PBEsol on r²SCAN geometries run on orthorhombic TiSi [Pnma], cadmium incorporated on the silicon sublattice (CdSi), Δμi ≤ 0 and vacancy E_f ≥ 0 as the only bounds on the rich limits, no limits from other compounds (remark: not checked against measurements) finished: heat of solution of bulk cadmium at the Ti-rich limit = 0.99 eV, heat of solution of bulk cadmium at the Si-rich limit = 2.69 eV
harmonic transition-state theory on RPBE//rev-vdW-DF2 run on reaction Al(C2H5)3Cl* → Al(C2H5)3* + Cl* on Al-terminated D023-ZrAl3(110) (remark: only an estimate, as no saddle converged; further bonds break past the saddle) finished: log10 of the forward rate coefficient in s⁻¹ at 200 °C = 9.9, log10 of the forward rate coefficient in s⁻¹ at 300 °C = 10.5, log10 of the forward rate coefficient in s⁻¹ at 400 °C = 10.9, log10(k_rev/s⁻¹) at 300 °C, per site at unit coverages = 10.7